glassy InGaZnO<sub>4</sub>, Ga atom (bonded to 4 O; 3.54 Å from the defect) at an O vacancy holding two H (charge 0; as two H on metals; the missing O was bonded to 1 In and 2 Ga; nearest metals Ga at 2.0 Å, Ga at 2.0 Å, In at 2.4 Å, Zn at 2.9 Å and Zn at 3.0 Å)
functional: HSE06 on r2SCAN geometries
remark: such values missed their lab check; a learned potential made the glass
⁷¹Ga QCC (C_Q): 12.4 MHz

the gas-phase reaction Mg(OEt)2 → MgH(OEt) + MeCHO
functional: transition-state theory on r2SCAN-D4//PBE0-D3(BJ)
remark: not checked against measurements; the saddle lies below the separated products
common logarithm of the unimolecular rate coefficient in the high-pressure limit (s⁻¹), 200 °C: -0.5
common logarithm of the unimolecular rate coefficient in the high-pressure limit (s⁻¹), 300 °C: 2.1
common logarithm of the unimolecular rate coefficient in the high-pressure limit (s⁻¹), 400 °C: 3.9

gas-phase reaction GaMe2(OEt) → GaMe2(OH) + C2H4
functional: transition-state theory on PBE0-D3(BJ)
remark: not checked against measurements
common logarithm of the unimolecular rate coefficient in the high-pressure limit (s⁻¹), 200 °C: -14.8
common logarithm of the unimolecular rate coefficient in the high-pressure limit (s⁻¹), 300 °C: -9.8
common logarithm of the unimolecular rate coefficient in the high-pressure limit (s⁻¹), 400 °C: -6.2

amorphous Al<sub>2</sub>O<sub>3</sub> with 7.2 OH/nm², reaction [C2H3O2]* + Mo(MeCp)(CO)2(NO) → [C2H3O2]Mo(MeCp)(CO)(NO)* + CO (Mo(MeCp)(CO)2(NO) = dicarbonyl(methylcyclopentadienyl)(nitrosyl)molybdenum) at a full inhibitor layer of acetic acid (bound by AcOH + OH* → C2H3O2* + H2O; 5.4 per nm²), less one molecule per cell,, 1.11 nm² periodic slab model
functional: rev-vdW-DF2//r2SCAN+rVV10
remark: not checked against measurements; an unconfirmed saddle; one patch of a glass that a learned potential made; the reference layer relaxed to a lower form; the slab has a lower form
transition-state energy relative to the separated reactants: 1.11 eV
activation energy E<sub>a</sub> referenced to the adsorbed state: 1.88 eV

monoclinic ZrO2 [P21/c], C on O's site next to Mg on Zr's site, charge +2, at a 3-fold site of O, C1 symmetry, local vibrational mode: the 3rd highest of 3
functional: r2SCAN
remark: its lab check passed, but had no case like this; may lie within the host's longitudinal optical band
¹²C→¹³C isotope shift of the harmonic frequency for the defect's C atom: -7.0 cm⁻¹

gas-phase reaction ZnH(tBu) → ZnH + tBu
functional: a collision-limit estimate on ωB97M-V//PBE0-D3(BJ)
remark: not checked against measurements
upper bound on log10(k∞/s⁻¹) at 200 °C: -8.5
upper bound on log10(k∞/s⁻¹) at 300 °C: -3.8
upper bound on log10(k∞/s⁻¹) at 400 °C: -0.5

gallium(III) oxide [C2/m, No. 12], β-Ga2O3 type, a > c > b, monoclinic angle 104°, [10-1] tension, other stress components relaxed
functional: r2SCAN
remark: past the first instability in r2SCAN
lateral strain ε<sub>lat</sub> normal to the plane containing the load axis and [010] at 10% longitudinal tensile strain: -2.2 %
lateral strain ε<sub>lat</sub> normal to the plane containing the load axis and [010] at 10.6% longitudinal tensile strain: -2.1 %
lateral strain ε<sub>lat</sub> normal to the plane containing the load axis and [010] at 11.2% longitudinal tensile strain: -1.9 %
lateral strain ε<sub>lat</sub> normal to the plane containing the load axis and [010] at 12.5% longitudinal tensile strain: -1.1 %

β-phase Si<sub>3</sub>N<sub>4</sub> (0001) surface with areal densities of 6.0 NH<sub>2</sub>/nm² and 6.0 NH/nm², band of the antisymmetric N-H stretch of weakly hydrogen-bonded NH2 bonded to Si (2 modes per cell) at the reacting site before the step N-H* + SiMe2(NMe2)2 → N-SiMe2(NMe2)* + HNMe2, slab model with a cell area of 1.5 nm²
functional: r2SCAN+rVV10
mean length of the bonds involved in the stretch: 1.011 Å
Cartesian interatomic force constant along the bond: 41.8 eV/Å²
H-bond length d(H···N): 2.24 Å

(100) face of Si<sub>0.5</sub>Ge<sub>0.5</sub> with a dimer reconstruction of 2×1 periodicity and one chemisorbed chlorine per dimer atom, recoil ejection of GeCl from the surface, kick 25° from the outward normal at a random open azimuth to the group GeCl as a whole, which has 2 Ge-Ge and 1 Ge-Si bonds to the surface and whose Ge lies 2.05 Å below the highest atom, 1.22 nm² cell at 0 K
functional: RPBE on r2SCAN geometries
remark: not checked against measurements
single-point removal energy of neutral GeCl with no geometry optimization: 4.05 eV

clean Si(100)-p(2×2) with buckled dimers, Cl atom (bonded to S, and to Si of the surface; one of 2 alike) of intact adsorbed SOCl2, surface coverage 0.85 nm⁻²
functional: r2SCAN ΔSCF on r2SCAN+rVV10 geometries
remark: its lab check passed, but had no case like this; at best metastable, as a reacted form is lower; a bond of the surface opens; less sure, as electrons probably drifted into a level that the hole pulls down
Cl 2p3/2 BE (vs. E<sub>vac</sub> of the adsorbate-free surface, one-point calibration to experiment): 204.29 eV

electron-attachment-induced fragmentation of vapor-phase AsO(OH)<sub>2</sub> into As(OH)<sub>2</sub>⁻ and neutral O
functional: PBE0-D3(BJ)//ωB97X-D3(BJ)
remark: not checked against measurements
reaction threshold energy from thermochemistry at 0 K: 2.86 eV

the gas-phase oxidative addition Mo(CH2CHCH2)Cp(CO) + CH3OH → MoH(CH2CHCH2)(CH3O)Cp(CO)
functional: transition-state theory with Eckart tunneling on ωB97M-V//ωB97X-D3(BJ)
remark: this method missed its lab check on rates; part of the path wasn't followed, so the barrier may be higher; may be far slower at low pressure
common logarithm of the limiting high-pressure reaction probability per collision at 100 °C: -8.3
common logarithm of the limiting high-pressure reaction probability per collision at 200 °C: -7.9
common logarithm of the limiting high-pressure reaction probability per collision at 300 °C: -7.5
common logarithm of the limiting high-pressure reaction probability per collision at 400 °C: -7.3

bare WC(0001), ending in W, recoil ejection of C from the surface, C sitting 1.35 Å below the top atom, 6-fold coordinated to substrate W, one run after a 12.58 eV kick straight out along the normal, lateral cell area 0.88 nm², 0 K
functional: r2SCAN molecular dynamics
vertical rise Δz of C at 33.83 fs: 3.57 Å
vertical rise Δz of C at 40.21 fs: 4.01 Å
vertical rise Δz of C at 49.88 fs: 4.54 Å
vertical rise Δz of C at 62.4 fs: 5.07 Å
vertical rise Δz of C at 74.99 fs: 5.51 Å

In-Zn-O in the amorphous phase (In:Zn at. ratio 1:2), O atom (bonded to 1 In and 3 Zn at 1.94 to 2.32 Å), pristine structure from quench run 2
functional: HSE06 on r2SCAN geometries
remark: such values missed their lab check; a learned potential made the glass
¹⁷O C_Q: -1.17 MHz

loss of O⁻ from IrO<sub>3</sub> on gas-phase electron attachment to leave neutral IrO<sub>2</sub>
functional: ωB97M-V//ωB97X-D3(BJ)
remark: not checked against measurements
reaction threshold energy from thermochemistry at 0 K: 2.63 eV

aqueous [Ru(C8H5O4)(OH)(H2O)4]⁺, octahedral, doublet, ligand bound by 1 carboxyl O, protonated at carboxyl O; ligand, in any protonation state: phthalate
functional: ωB97M-V/SMD//B3LYP-D4 with 12 explicit outer waters
total outer-water charge (IAO): 0.37 e

gas-phase reaction Al(C2H5)Cl2 → AlHCl2 + C2H4
functional: transition-state theory on CCSD(T)//PBE0-D3(BJ) with Lindemann falloff
remark: the same calculation in ωB97M-V missed its lab check on main-group rates
log10 k (s⁻¹) at 300 °C in 100 Pa N<sub>2</sub>: -2.2

RuI* on Ru(0001)
functional: rev-vdW-DF2
remark: this method missed its lab check; a pose with a barely broken bond is lower; some starts fell apart, so it may be short-lived
formation energy, ΔE<sub>form</sub>, using solid Ru, HI gas and H<sub>2</sub> gas as references: -0.68 eV

gaseous CHCl⁺, doublet, cation of: chloromethylene
functional: ωB97X-D3(BJ)
distance between the carbon and hydrogen atoms: 1.099 Å
distance between the carbon and chlorine atoms: 1.542 Å
∠Cl–C–H: 133 degrees

gas-phase reaction YCl3(SMe2) → YCl3 + Me2S
functional: a collision-limit estimate on PBE0-D3(BJ)
remark: not checked against measurements
upper bound on log10(k∞/s⁻¹) at 200 °C: 4.0
upper bound on log10(k∞/s⁻¹) at 300 °C: 6.4
upper bound on log10(k∞/s⁻¹) at 400 °C: 8.1

beta-silicon carbide, P<sub>Si</sub> defect, q = +1, defect density 1×10²⁰ cm⁻³, without phonon-carrier scattering
functional: HSE06 (partly with r2SCAN force constants) + T-matrix and Boltzmann transport
remark: the same calculation in r2SCAN missed its lab check on dopants that give free carriers
lattice thermal conductivity κ<sub>L</sub> at 300 K in the mass-only approximation for defect scattering: 534 W/mK

SOCl<sub>2</sub> on clean Co(0001), coverage 1.19 per nm², reacted: split into S (on Co), O (on Co) and 2 × Cl (on Co), 1 S-O and 2 S-Cl bonds opened
functional: vdW-DF2
remark: the same calculation in r2SCAN+rVV10 missed its lab check
energy of reactive adsorption from the gas phase, negative for exothermic adsorption: -6.14 eV

gaseous (cyclopentadienyl)indium (InCp), In atom (bonded to 5 C), isolated molecule
functional: r2SCAN ΔSCF on r2SCAN+rVV10 geometries
remark: its lab check passed, but lacked some of these elements
In 3d5/2 CLS w.r.t. In bound to 3 C in gaseous Me3In: 0.15 eV
initial-state part of the In 3d5/2 shift (relative to In bonded to 3 C in gaseous InMe3): 0.11 eV
final-state (screening) part of the In 3d5/2 shift (relative to In bonded to 3 C in gaseous InMe3): 0.04 eV

Si-Ge bond breaking by HF(aq) in SiGe modeled as a SiH(GeH<sub>3</sub>)(OH)-GeH<sub>3</sub> cluster, 3 additional explicit H₂O, etchant at 1 mol L⁻¹, associative reaction path
functional: PBE0-D3(BJ)/SMD//B3LYP-D4
remark: this method missed its lab check; the change with temperature is unreliable; ωB97M-V's barriers for Ge and SiGe are far above those from measured etch rates
base-10 logarithm of the per-bond Eyring rate in s⁻¹ at 80 °C and an etchant concentration of 1 mol L⁻¹: 0.9

gaseous SiH3(CF3), name: (trifluoromethyl)silane
functional: B2GP-PLYP-D3(BJ)//ωB97X-D3(BJ)
remark: not checked against measurements; the ion is at best metastable
adiabatic ionisation potential (AIP): 10.81 eV
VDE of the anion: 1.32 eV

elementary step CH<sub>2</sub>NH<sub>2</sub>* + * → CHNH<sub>2</sub>* + H* on W(110)
functional: harmonic transition-state theory on rev-vdW-DF2
remark: this method missed its lab check on barriers
log10 of the rate constant of the forward reaction in s⁻¹ at 200 °C: 8.4
log10 of the rate constant of the forward reaction in s⁻¹ at 300 °C: 9.2
log10 of the rate constant of the forward reaction in s⁻¹ at 400 °C: 9.8
log10 of the reverse rate constant in s⁻¹ at 300 °C, per site at unit coverages: 4.6

Al on the Hf sublattice at the 180° domain boundary on (010) in polar orthorhombic Hf<sub>0.5</sub>Zr<sub>0.5</sub>O<sub>2</sub> (Pca2_1, No. 29), with the tetragonal pattern kept and the polar layers in register, cations ordered in planes that alternate along c, at +1% biaxial strain across the polar axis, charge -1, defect at (0, 0, 0) of the non-polar parent's cell, one defect per 53 Å² of wall
functional: LDA on r2SCAN+rVV10 geometries
remark: not checked against measurements; the wall slides freely from some places; the wall is held partway through a step, so it depends on the defects' spacing; uncorrected for its images' field, which can attract the wall
defect–wall interaction energy, with attraction counted as positive: 0.388 eV

amorphous HfO<sub>2</sub> with 6.7 OH/nm², band of the bend of OH bonded to two Hf (the 5th highest in wavenumber of 5 such; one mode per cell), slab model with a cell area of 1.2 nm²
functional: r2SCAN+rVV10
remark: such values missed their lab check in r2SCAN+rVV10; one small patch, and a learned potential made the glass
band position (harmonic approximation): 661 cm⁻¹
harmonic band position after H → D exchange: 510 cm⁻¹

Al substituting for Ti at the coincidence interface of C54 TiSi2(001) with Ru(0001), one solute per 0.79 nm² of interface, 1:3 commensurate surface cells, twist angle 29.9°, in-plane strains of 2% and 1.4% in Ru, axes chosen so that a < b < c
functional: PBEsol
remark: the same calculation in r2SCAN missed its lab check; an idealized interface, with no sites tried inside the Ru; the conductor would break within itself first
Δ(2γ_int) per solute atom in the Rice-Wang model, solute on the TiSi<sub>2</sub> fracture surface (negative = embrittling): -0.34 eV

the gas-phase reaction Hf(CH3O)3Cp + SiF(OH)(OSiH3)2 → Hf(OSiF(OSiH3)2)(CH3O)2Cp + CH3OH, second reactant: a molecular model of a silanol beside a fluoride; surface modeled: silica
functional: ωB97X-D3(BJ)
activation entropy at 298 K and 1 bar relative to the separated reactants on the singlet surface: -269.7 J/(mol K)
ΔE<sub>ZPE</sub> (singlet TS minus separated reactants): 3.2 kJ mol⁻¹

Si(001)-(2×1) with no spectator adsorbates around the reaction site, reaction H* + H* → H2(g) (recombinative desorption) at neighbouring atoms of two dimers in one row (Si-H and Sn-H), 2.36 nm² simulation cell
functional: r2SCAN+rVV10
TS distance between the two H atoms that become bonded: 0.98 Å
TS bond length of the Si–H bond that is cleaved: 1.82 Å
TS bond length of the Sn–H bond that is cleaved: 2.06 Å
lower bound on ν<sub>imag</sub> at the transition state: 554 cm⁻¹

SiH<sub>2</sub>OCH(CH<sub>3</sub>)<sub>2</sub> adsorbed on the TiSi<sub>2</sub> (131) facet terminated by silicon and titanium (C54 structure, a axis shortest, c axis longest)
functional: optB88-vdW//rev-vdW-DF2
remark: the same calculation in rev-vdW-DF2 missed its lab check
formation energy referenced to gas-phase CH<sub>4</sub>, H<sub>2</sub>O, SiH<sub>4</sub> and H<sub>2</sub>: -0.79 eV